First-principles data

Crystal; Symmetry; Functional; Remark; Enthalpy of formation [eV atom⁻¹]
HfNbNiSi3; Amm2; PBEsol; -; -0.5
ScWN₃; R3c; r2SCAN; -; -1.1
Mn₂FeGa; P4/mmm; r2SCAN; doubtful: it relaxed to a cell whose proportions differ from the given one's by over 8%; -0.1
Sc₄AsSbBi₂; P2/m; PBEsol; -; -0.9